First-principles data

With DFT-PBEsol, we obtain for YSc$_4$AlN$_6$ (100) in #12 (slab thickness = 14.2 Å) (remark: doubtful: the cell's symmetry or starting geometry may have kept it from a lower structure) a surface formation energy of 2.83 J m-2.
Calculations on In$_3$Sb$_2$ (10$\bar{1}$0) in #164 (slab thickness = 4.2 Å) with DFT-HSE06 (remark: doubtful: it includes the strain energy of another functional's geometry) yield a surface formation energy of 0.54 J m-2.
With DFT-PBEsol, we obtain for FrMnBr$_3$ (10$\bar{1}$0) in #194 (slab thickness = 19.8 Å) (remark: not the ground state) a surface formation energy of 0.10 J m-2.
Calculations on ScHfP$_2$ (10$\bar{1}$0) in #166 (slab thickness = 6.4 Å) with r2SCAN+SOC (remark: doubtful: it includes the strain energy of another functional's geometry) yield a surface formation energy of 2.15 J m-2.
With DFT-r2SCAN, we obtain for the (100) surface of ScAlTa2O8 in Cmmm (9.7 Å film) a surface formation energy of 2.51 J m-2.
With DFT-PBEsol, we obtain for AgAlS$_2$ (010) in #33 (slab thickness = 3.9 Å) a surface formation energy of 0.45 J m-2.
Calculations on LiSrBi (100) in #62 (slab thickness = 8.1 Å) with DFT-HSE06 (remark: doubtful: the cells may differ in a second way, such as a distortion that only some of them made, so their differences needn't come from the stated change) yield a surface formation energy of 0.74 J m-2.
With DFT-PBEsol, we obtain for Zr$_2$Ti$_2$CrN$_5$ (110) in #139 (slab thickness = 6.6 Å) a surface formation energy of 1.35 J m-2.
With r2SCAN+D3(BJ), we obtain for the (001) surface of Rb3AuSn4 in Pmmn (13.1 Å film) a surface formation energy of 0.54 J m-2.
Calculations on the (100) surface of CaCoNiSi2 in I-4m2 (7.7 Å film) with r2SCAN+rVV10 (remark: doubtful: the cells may differ in a second way, such as a distortion that only some of them made, so their differences needn't come from the stated change) yield a surface formation energy of 1.86 J m-2.
With PET-OMat-S (machine-learned potential), we obtain for Au$_2$Zn$_2$In (100) in #127 (slab thickness = 11.7 Å) a surface formation energy of 0.61 J m-2.
With vdW-DF-C09, we obtain for Ti$_2$Pt$_2$In (100) in #127 (slab thickness = 11.0 Å) (remark: doubtful: it includes the strain energy of another functional's geometry) a surface formation energy of 2.38 J m-2.
With SevenNet-0 (machine-learned potential), we obtain for Zr$_6$CO$_2$ (10$\bar{1}$0) in #162 (slab thickness = 9.7 Å) a surface formation energy of 0.88 J m-2.
Calculations on the (11-20) surface of InAuCuBi in P3m1 (8.7 Å film) with DFT (LDA) (remark: doubtful: it includes the strain energy of another functional's geometry) yield a surface formation energy of 0.89 J m-2.
Calculations on SrZnO$_2$ (11$\bar{2}$0) in #166 (slab thickness = 5.7 Å) with vdW-DF-cx yield a surface formation energy of 0.85 J m-2.
With DFT (LDA), we obtain for ordered In$_{0.5}$Ga$_{0.5}$As$_{0.25}$Sb$_{0.75}$ (11$\bar{2}$0) in #156 (slab thickness = 8.8 Å) (remark: doubtful: it includes the strain energy of another functional's geometry) a surface formation energy of 0.42 J m-2.
With DFT-HSE06, we obtain for Mg$_2$PdSn$_2$ (001) in #141 (slab thickness = 9.8 Å) (remark: doubtful: it includes the strain energy of another functional's geometry) a surface formation energy of 0.81 J m-2.
With optPBE-vdW, we obtain for LaRuSn$_3$ (100) in #107 (slab thickness = 7.1 Å) (remark: doubtful: it includes the strain energy of another functional's geometry) a surface formation energy of 0.95 J m-2.
Calculations on LaAgPb (11$\bar{2}$0) in #186 (slab thickness = 9.7 Å) with PET-OMat-S (machine-learned potential) yield a surface formation energy of 0.82 J m-2.
Calculations on the (010) surface of In5Ge in Cmmm (8.2 Å film) with DFT-PBEsol yield a surface formation energy of 0.37 J m-2.
Calculations on NbWSi$_2$C$_4$ (11$\bar{2}$0) in #156 (slab thickness = 7.8 Å) with vdW-DF2 (remark: doubtful: it includes the strain energy of another functional's geometry) yield a surface formation energy of 1.60 J m-2.
Calculations on Sc$_3$IrGa$_5$ (10$\bar{1}$0) in #189 (slab thickness = 22.8 Å) with DFT-HSE06 (remark: doubtful: it includes the strain energy of another functional's geometry) yield a surface formation energy of 1.65 J m-2.
Calculations on Ti$_3$NbRu$_4$ (110) in #123 (slab thickness = 6.5 Å) with DFT-HSE06 (remark: doubtful: it includes the strain energy of another functional's geometry) yield a surface formation energy of 2.81 J m-2.
With PBEsol+D3(BJ), we obtain for GaAs (100) in #136 (slab thickness = 6.9 Å) (remark: doubtful: it includes the strain energy of another functional's geometry) a surface formation energy of 0.68 J m-2. As measured, GaAs (F-43m) has a surface energy of 0.76 J/m² ((110) face, fracture surface energy).
With DFT-PBEsol, we obtain for Co$_2$Cu$_5$ (100) in #12 (slab thickness = 12.3 Å) a surface formation energy of 2.15 J m-2.
With PET-OMAD-S (machine-learned potential), we obtain for the (100) surface of TiVW in P4/nmm (7.7 Å film) a surface formation energy of 2.65 J m-2.
With DFT-HSE06, we obtain for SrMn$_2$F$_6$ (10$\bar{1}$1) in #162 (slab thickness = 14.0 Å) a surface formation energy of 0.41 J m-2.
Calculations on CrRu$_2$ (10$\bar{1}$0) in #194 (slab thickness = 10.7 Å) with DFT-r2SCAN (remark: doubtful: it includes the strain energy of another functional's geometry) yield a surface formation energy of 2.41 J m-2.
Calculations on Al$_3$BNP$_3$ (010) in #8 (slab thickness = 5.2 Å) with r2SCAN+D4 yield a surface formation energy of 0.97 J m-2.
With DFT-PBEsol, we obtain for K$_2$CdO$_2$ (010) in #60 (slab thickness = 12.3 Å) a surface formation energy of 0.59 J m-2.
With rigid-ion Morse (force field), we obtain for ordered Sn$_{0.5}$Ge$_{0.5}$O$_2$ (100) in #47 (slab thickness = 7.6 Å) a surface formation energy of 2.39 J m-2.
Calculations on PdAuIn (11$\bar{2}$0) in #166 (slab thickness = 4.4 Å) with rev-vdW-DF2 (remark: doubtful: it includes the strain energy of another functional's geometry) yield a surface formation energy of 0.90 J m-2.